First-principles data

Na5YO4 (Immm) / r2SCAN+rVV10 / ρ: 3.16 g/cm^3 / energy relative to the most stable decomposition products: 59 meV per atom / cohesive energy per atom: 4.15 eV atom⁻¹
thiospinel CuIr2S4 (Fd-3m) / r2SCAN+rVV10 / ρ: 8.09 g/cm^3 / energy relative to the most stable decomposition products: -15 meV per atom / cohesive energy per atom: 5.01 eV atom⁻¹ / total density of states (TDOS) at EF: 0.54 per eV per atom; vs expt.: density 7.84 g/cm³ (cuproiridisite)
tetragonal Ag6 Li3 Mg1 (P4mm) / r2SCAN / ρ: 6.99 g/cm^3 / energy relative to the most stable decomposition products: 23 meV per atom / cohesive energy per atom: 2.50 eV atom⁻¹ / total density of states (TDOS) at EF: 0.29 per eV per atom
rhombohedral F48 Pd8 Pt7 Ru1 (R-3) / r2SCAN0 / ρ: 6.38 g/cm^3 / energy relative to the most stable decomposition products: 1 meV per atom
tetragonal In1 Mg3 O36 V16 (I4) / r2SCAN+U / ρ: 4.04 g/cm^3 / energy relative to the most stable decomposition products: 70 meV per atom
orthorhombic C1 Si64 (Cmm2) / r2SCAN / ρ: 2.31 g/cm^3 / cohesive energy per atom: 4.66 eV atom⁻¹
triclinic Cl48 Cs8 Ir1 K8 Pb15 (P1) / r2SCAN+rVV10 / ρ: 4.08 g/cm^3 / energy relative to the most stable decomposition products: 57 meV per atom / cohesive energy per atom: 3.38 eV atom⁻¹
hexagonal N2 Pb1 Sc3 (P6_3/mmc) / r2SCAN / ρ: 6.68 g/cm^3 / energy relative to the most stable decomposition products: 0 meV per atom / cohesive energy per atom: 5.70 eV atom⁻¹ / total density of states (TDOS) at EF: 0.22 per eV per atom
GaAl8 (I4/mmm) / r2SCAN / ρ: 3.29 g/cm^3 / energy relative to the most stable decomposition products: 26 meV per atom / cohesive energy per atom: 3.48 eV atom⁻¹ / total density of states (TDOS) at EF: 0.37 per eV per atom
cubic Be5 Pt1 (F-43m) / r2SCAN / ρ: 7.53 g/cm^3 / cohesive energy per atom: 4.60 eV atom⁻¹
orthorhombic Nb1 W1 (Cmmm) / r2SCAN / ρ: 13.72 g/cm^3 / energy relative to the most stable decomposition products: 18 meV per atom / cohesive energy per atom: 7.24 eV atom⁻¹ / total density of states (TDOS) at EF: 0.60 per eV per atom
PbCu2Te3 (Imm2) / r2SCANh / ρ: 6.70 g/cm^3
orthorhombic Hf1 S5 Y2 (Pnma) / r2SCAN+rVV10 / ρ: 5.36 g/cm^3 / energy relative to the most stable decomposition products: -13 meV per atom / cohesive energy per atom: 6.05 eV atom⁻¹
tetragonal Ba1 Bi1 K1 O4 (P4/nmm) / r2SCAN+rVV10 / ρ: 6.22 g/cm^3 / energy relative to the most stable decomposition products: 21 meV per atom / cohesive energy per atom: 4.32 eV atom⁻¹
tetragonal Cd1 Pd2 Sc1 Y4 (I4/mcm) / r2SCAN / ρ: 5.95 g/cm^3 / cohesive energy per atom: 4.27 eV atom⁻¹ / total density of states (TDOS) at EF: 1.057 per eV per atom
SnAsTe3 (R3m) / rev-vdW-DF2 / ρ: 6.44 g/cm^3 / energy relative to the most stable decomposition products: 30 meV per atom / total density of states (TDOS) at EF: 0.55 per eV per atom